Calculated properties

Al3Ca2F3O12Sr7 (#1) was studied in r²SCAN, where its effective mass of holes at 24° to the ac-plane normal equals 1.7 m_e, its hole eff. mass (21° from a) equals 3.0 m_e and its mh* at 9° from [11−1] equals 3.8 m_e. CrLaO6Pt (#163) was studied in r²SCAN, where its basal-plane hole effective mass equals 3.7 m_e and its c-axis hole mass mh,c equals 22 m_e. Ba2CuO6U (#87) was studied in r²SCAN, where its basal-plane hole effective mass equals 0.97 m_e. Within r2SCAN+U, orthorhombic CoO3Yb is found to have a hole eff. mass (b direction) of 3.4 m_e, a hole effective mass along the a axis of 4.2 m_e and a c-axis hole mass mh,c of 5.7 m_e. Sr2MnTiO6 (P4/mmm) was studied in r2SCAN+U, where its basal-plane hole effective mass equals 1.4 m_e and its c-axis hole mass mh,c equals 4.3 m_e. diantimony tetroxide (SbO2) (#33) was studied in r²SCAN, where its hole effective mass along the a axis equals 1.7 m_e, its hole eff. mass (b direction) equals 4.9 m_e and its c-axis hole mass mh,c equals 5.9 m_e. LaMo2F11 (Ibam) was studied in r2SCAN+U, where its hole eff. mass (b direction) equals 4.7 m_e. Within r²SCAN, Ba2In2O10SSi3 (#29) is found to have a c-axis hole mass mh,c of 15 m_e, a hole eff. mass (b direction) of 27 m_e and a hole effective mass along the a axis of 37 m_e. Cl6InLiV (#163) was studied in r2SCAN+U, where its basal-plane hole effective mass equals 11 m_e and its c-axis hole mass mh,c equals 22 m_e. GeO24P6Ta3 (#146) was studied in r²SCAN, where its basal-plane hole effective mass equals 16 m_e and its c-axis hole mass mh,c equals 5.6 m_e. InS5Sr2Tb (#36) was studied in r²SCAN, where its c-axis hole mass mh,c equals 1.1 m_e, its hole effective mass along the a axis equals 1.3 m_e and its hole eff. mass (b direction) equals 4.5 m_e. Na2IrH7 (C2/c) was studied in r2SCAN+rVV10, where its valence-band hole effective mass at an angle of 9° to c equals 1.0 m_e, its hole effective mass at 9° from the a* axis equals 2.4 m_e and its hole eff. mass (b direction) equals 5.0 m_e.